First-principles data

DFT (r2SCAN) gives Ba5Ir2O9 [P321] (at 600 K) a lattice thermal conductivity κ_L of an individual 100 nm crystallite along the a axis of 0.83 W/m-K, a κ_L along b in a single 100 nm grain of 0.83 W/m-K and a c-axis κ_ph within one 100 nm crystallite of 1.3 W/m-K. DFT (r2SCAN) gives Ba3Al10GeO20 [C2/m] a strongest infrared line wavenumber of 626 cm⁻¹, an absolute infrared intensity of the most intense band of 2505 km/mol, a total IR intensity of 23162 km/mol and a highest polar LO phonon frequency of 990 cm⁻¹.